First-principles data

Crystal	Space group	Functional	Result
NiPtFe2	Pmmm	PBEsol	a 2.613 angstrom; lattice parameter b 3.614 angstrom; lattice parameter c 5.151 angstrom; density 12.48 g/cm³; avg. NN distance rNN 2.481 angstrom
WMoS4	P-6m2	rev-vdW-DF2	formation enthalpy -1.00 eV/atom